formula; case; method; remark; vertical photoluminescence energy for electron capture at charge 0 [eV]; vertical defect-to-conduction-band transition energy, initial charge -1 [eV]; photon energy of vertical emission on hole capture at charge -1, if radiative [eV]; vertical photoionization energy for hole emission from charge state 0 [eV]
beta-N4Si3; Pt atom occupying a Si lattice site, total magnetization (μB): 0 for q = 0, 1 for q = -1; r2SCAN; "a lower electronic state was found; such energies were too low in their lab check"; 2.67; 4.14; 0.85; 2.32